crystal	space group	system	functional	remark	result
2H-WSe2	-	Nb–O defect pair (Nb_W–O_Se), 2H polytype, at the measured lattice, charge -1, atom: W with 1 O at 2.06 Å and 5 Se at 2.52 to 2.54 Å, 2.1 Å from the defect	r2SCAN ΔSCF	such values missed their lab check, which had only other elements	ΔE_B(W 4f) relative to the perfect crystal -0.16 eV; initial-state term of ΔE_B(W 4f) (defective minus perfect crystal) -0.16 eV; final-state term of the W 4f CLS (referenced to the defect-free bulk) 0.00 eV
amorphous Ga-Zn oxide (Ga:Zn = 1:5)	-	Zn atom (neighbours O at 1.91, 1.98, 2.01 and 2.10 Å; nearest metal Zn at 2.71 Å; 2.88 Å from the defect) at interstitial H (charge +1; as a hydroxyl; nearest metals Zn at 2.4 Å, Zn at 2.5 Å, Zn at 2.5 Å, Zn at 2.6 Å and Zn at 2.8 Å)	HSE06 on r2SCAN geometries	such values missed their lab check; a learned potential made the glass; includes a lasting rearrangement of the glass	C_Q(⁶⁷Zn) -24.4 MHz; EFG asymmetry parameter η 0.45
bare W(110) slab	-	surface W atom (bonded to 10 W, and to O of the adsorbate; 0.1 Å above the adsorbate-free surface's top heavy atom) beside intact adsorbed H2O, surface concentration Γ = 0.88 nm⁻²	r2SCAN on r2SCAN+rVV10 geometries	-	Bader charge on W in the ground state 0.21 e; Bader atomic charge q(W) in the core-hole final state, hole charge counted -0.37 e
wurtzite AlN	P63mc	Ca on Al's site next to Li on Al's site, charge -2, spin 1/2, about Cs symmetry, nucleus: N with 3 Al at 1.82 to 1.83 Å and 1 Li at 1.98 Å, 3.07 Å from the atom with the most spin, mean of 2 alike	DD-PBE0 on HSE06 geometries	-	¹⁴N isotropic hyperfine coupling constant 2.42 MHz; axial part b of the ¹⁴N hyperfine interaction (A∥ = a_iso + 2b) 1.43 MHz; C_Q(¹⁴N) -0.60 MHz; local spin population from Voronoi analysis 0.025 electrons
TiN(111) with a complete NH monolayer at the would-be N positions	-	surface N atom (bonded to 2 H and 3 Ti; donating an H bond to Cl, donating an H bond to N; 0.2 Å above the adsorbate-free surface's top heavy atom) beside intact adsorbed AlMe2Cl, surface concentration Γ = 1.08 nm⁻²	r2SCAN on r2SCAN+rVV10 geometries	an idealized termination; a bond of the surface opens	Bader charge on N in the ground state -1.50 e; Bader atomic charge q(N) in the core-hole final state, hole charge counted -1.39 e
diffusion of the pair of substitutional Sn and a vacancy on Ni sites along the (110) twin boundary in MnP-type NiSi	-	-	RPBE	not checked against measurements; the defect's lowest form includes an antisite, and might come apart; a path might leave an antisite behind	E_m along [001] 2.22 eV; E_m along [1-10] 2.22 eV; excess migration barrier over bulk for the easiest direction 0.01 eV; migration barrier in the easiest direction minus the bulk's, plus the segregation energy -1.03 eV
reaction N2H4* → NH2NH* + H* on Ir(211) precovered with 1.6 hfac per nm²	-	1.82 nm² cell, hfac: hexafluoroacetylacetonate	RPBE//rev-vdW-DF2	not checked against measurements	ΔE_rxn (species adsorbed separately) -0.04 eV
rutile TiO2 with 2 Ti replaced by Al and 1 by Mo in a supercell of 16 formula units	-	lowest-energy config. found, stress = 0, SG Cm, ideal rutile axes, a ≤ b	DFT-PBEsol	not checked against measurements	unit-cell dimension a 4.583 angstrom; lattice parameter b 4.583 angstrom; lattice parameter c 2.927 angstrom; V/f.u. 30.73 Å^3; max(abs(α − 90°), abs(β − 90°), abs(γ − 90°)) 0.4 °
reaction C6H6* → cyclo[CCHCHCHCHCH]* + H* on Mo/Si-terminated tetragonal MoSi2(110)	-	-	r2SCAN+rVV10//rev-vdW-DF2	the same calculation in rev-vdW-DF2 missed its lab check	activation energy (E_a) relative to the adsorbed reactant state 0.80 eV; transition-state energy relative to the gas-phase reactant -0.01 eV
HfZrO4 (hafnium zirconium oxide)	Pc, no. 7	Ga–W defect pair (Ga_Hf–W_Hf), chemically ordered alloy, most stable configuration at every charge state	hybrid DFT (HSE06)	the supercell may bias an open shell's anisotropy; not checked against measurements	strain derivative of the formation energy in charge state 0 under tensile biaxial strain in the (001) plane 75 meV/%; formation energy change per unit tensile strain under [100] uniaxial stress, defect charge 0 -5 meV/%
bixbyite Y2O3	-	Sb at the Y position (Sb_Y), 6-fold O-coordinated Y site, mean distance 2.28 Å, total magnetic moment 0 μB for q = +2 and 1 μB for q = +1	hybrid DFT (HSE06)	one charge is never the lowest (negative U)	offset ΔQ of the potential energy curve minima for charge states +2 and +1 1.99 amu^½ Å; largest atom displacement on changing charge state, +2/+1 0.22 angstrom
transition state of the gas-phase reaction CoCp2 + SiF(OSiH3)3 → CoCpF + Si(OSiH3)3(cyclo[CHCHCHCHCH])	-	quartet path; second reactant: a molecular model of a fluoride; surface modeled: silica	ωB97X-D3(BJ)	-	forming Si–C bond length 1.99 angstrom; Si–C Mayer bond order (forming bond) 0.81
V_N defect in the interface region of Si3N4 on Si(001)	-	d_int = 2.1 Å (in a-Si3N4, from interface #1)	hybrid DFT (HSE06)	one site in one model; shallow levels aren't counted; a lower state of another sort isn't counted	equilibrium charge state at E_F = E_VBM of Si 1 e; q at E_F = E_CBM of Si 0.00 e
Ga2O3 in the amorphous state	-	Ga atom (bonded to 4 O; 3.94 Å from the defect) at interstitial H (charge +1; as a hydroxyl; nearest metals Ga at 2.4 Å, Ga at 2.5 Å, Ga at 2.7 Å, Ga at 3.0 Å and Ga at 3.5 Å)	DFT (r2SCAN)	such values missed their lab check; a learned potential made the glass; includes a lasting rearrangement of the glass	⁷¹Ga NMR quadrupolar coupling parameter C_Q 27.9 MHz; EFG asymmetry parameter η 0.55
H absorbed interstitially just under the (111) surface of Mo	-	H adlayer at 9.7 at./nm² (5 at./cell), most weakly held atom buried at its energetically preferred site 2.15–4.3 Å down, rest of the layer still on the surface	r2SCAN+rVV10 on rescaled rev-vdW-DF2 geometries	the same calculation in rev-vdW-DF2 missed its lab check on pure metals	ΔE vs. H(ads) 0.94 eV
C	Fd-3m	Mg on C's site next to a vacancy of C, charge -3, spin 1/2, about Ci symmetry, nucleus: C with 4 C at 1.53 to 1.55 Å, 3.86 Å from the atom with the most spin, mean of 2 alike	DD-PBE0 on HSE06 geometries	-	isotropic HFCC for ¹³C 6.91 MHz; b(¹³C) (where A∥ = a + 2b) 1.45 MHz; local spin population from Voronoi analysis 0.009 electrons
amorphous HfO2 surface model (OH coverage = 6.7 nm⁻²)	-	band of the O-H stretch of weakly hydrogen-bonded OH bonded to two Hf (the higher in wavenumber of 2 such; one mode per cell) at the reacting site before the step O-HfCl3* + H2O → O-HfCl2(OH)* + HCl (earlier: HfCl4 binds at O-H and loses Cl as HCl), in-plane cell area of 1.2 nm²	DFT-PBEsol	not checked against measurements; one small patch, and a learned potential made the glass	integrated IR absorption intensity per cell, polarised along the surface normal 1.2 km/mol
ZrO2 (polar orthorhombic Pca2₁) doped with Er on 6.25% of the cation sublattice and charge-balanced by vacancies on 1.56% of O sites	-	(001) film, +2% biaxial strain, one Zr30Er2O63 SQS, lowest-barrier unconstrained switching path found, 32 f.u.	DFT (LDA)	not checked against measurements; the path passes a structure below both polar states; its saddle is one of uniform reversal	polarization switching barrier 15.3 meV per formula unit
B1 MgO	-	B–Na defect pair (B_Mg–Na_Mg), charge +1, spin 1/2, about C1 symmetry, nucleus: B with 3 O at 1.38 to 1.41 Å and 3 Mg at 2.41 to 2.45 Å, part of the defect, 2.96 Å from the atom with the most spin	hybrid DFT (HSE06)	in a test radical the isotropic part was over 25% off the all-electron value	¹¹B isotropic HFCC -0.03 MHz; dipolar hyperfine coupling T of ¹¹B (A∥ = a_iso + 2T) 0.82 MHz
the reaction H2* + I* → HI* + H* on Al-terminated Al3Ta(110) precovered with 6.5 I per nm²	-	1.4 nm² cell	RPBE//rev-vdW-DF2	not checked against measurements; the layer rearranges into a higher form than its reference, and a lower one may exist; an adsorbed state may be short-lived; the surface itself rearranges; the layer rearranges into a lower form than its reference; the layer has a lower arrangement that the search missed	ΔE_rxn (species adsorbed separately) -0.37 eV
AlHMe2 adsorbed on Si(111), with one H on each top Si atom	-	0.87 intact molecules per nm²	rev-vdW-DF2//r2SCAN+rVV10	not checked against measurements; counts from the monomer, though the vapour can be largely dimers	E_slab+ads − E_slab − E_ads,free -0.41 eV
orthorhombic Sb2Se3	Pnma	interstitial O	DD-RSH-CAM	a lower state may be missing; this method missed its lab check	(2+/0) charge transition level above the VBM 0.33 eV; (2+/0) charge transition level below the CBM 1.04 eV; (0/2-) charge transition level above the VBM 0.60 eV; (0/2-) charge transition level below the CBM 0.77 eV
aqueous reaction HF + H16GeSi9 (SMILES [SiH2]1[SiH]2[SiH2][SiH]3[SiH2][SiH]1[SiH2][SiH]([SiH2]2)[GeH2]3) → H17FGeSi9 (SMILES F[SiH]1[SiH2][SiH]2[SiH2][SiH]([GeH3])[SiH2][SiH]([SiH2]1)[SiH2]2)	-	1 M undissociated species in pure water, implicit solvent only	ωB97M-V/SMD//B3LYP-D4	checked against only a few measurements; the continuum hydrates HF too weakly	ΔG of reaction (25 °C) -42.4 kJ/mol; electronic reaction energy -67.7 kJ/mol
non-crystalline In–Ga–Zn oxide with [In]:[Ga]:[Zn] = 2:1:1	-	Ga atom (bonded to 4 O; 3.10 Å from the defect) at an O vacancy with one H 2.9 Å away (charge -1; as H on metal; the missing O was bonded to 2 In, 1 Ga and 1 Zn; the metals nearest to the vacant site are Ga at 1.6 Å, In at 1.9 Å, Zn at 2.3 Å, In at 2.3 Å and Zn at 3.0 Å)	DFT (r2SCAN)	such values missed their lab check; a learned potential made the glass; it may ionize in a larger cell; metals trap two of the electrons, and in HSE06 such forms are almost never as stable as charge +1	⁷¹Ga NMR quadrupolar coupling parameter C_Q 13.4 MHz; EFG asymmetry parameter η 0.51